Calculated properties

We ran rev-vdW-DF2 on the reaction MoCp2Cl2* + AlH2* → MoCp2Cl* + AlH2Cl* on Mo(110) (remark: this method puts whole depositions too far uphill) and found that its reaction energy (each species adsorbed separately) is -3.07 eV. When the CH2C(CH)CH2O* + O* → CH2C(C)CH2O* + OH* step on the (10-15) surface of Ru is calculated with RPBE//rev-vdW-DF2 (remark: not checked against measurements), the reaction energy (each species adsorbed separately) is -0.51 eV.